Simulation summary

Within DFT-r2SCAN, substitutional Al on an Ga site with added F near the amorphous Al2O3/amorphous InGaZnO4 interface (2.2 Å into the amorphous InGaZnO4 from interface 1) (remark: one site in one model; an unsure charge correction; includes a wider rearrangement of the stack; not checked against measurements) is found to have a binding energy (positive if bound) relative to interstitial F 6.3 Å into the amorphous InGaZnO4 (Fermi level at the CBM of amorphous InGaZnO4) of 0.30 eV.